{"formula": "clean (010) surface of β-Ga2O3", "case": "surface Ga atom (bonded to 5 O; 1.7 Å below the adsorbate-free surface's top heavy atom) beside the adsorbed product of the step TiCl4 → TiCl3* + Cl*, coverage 0.73 per nm²", "xc": "HSE06 ΔSCF on r²SCAN+rVV10 geometries", "remark": "its lab check passed, but had no case like this; the surface is metastable, as it has a lower form; its calibration, in a metal, may not carry over; the product may have lower forms", "Ga 2p3/2 binding energy (referenced to the vacuum level of the adsorbate-free surface, calibrated to one measured line) [eV]": 1124.04}
{"formula": "bare GaN(10-10)", "case": "surface Ga atom (bonded to 3 N, and to Cl of the adsorbate; 0.1 Å below the adsorbate-free surface's top heavy atom; one of 2 alike) beside intact adsorbed ZrCl4, coverage 1.01 per nm²", "xc": "HSE06 ΔSCF on r²SCAN+rVV10 geometries", "remark": "its lab check passed, but had no case like this; its calibration, in a metal, may not carry over", "Ga 2p3/2 binding energy (referenced to the vacuum level of the adsorbate-free surface, calibrated to one measured line) [eV]": 1122.56}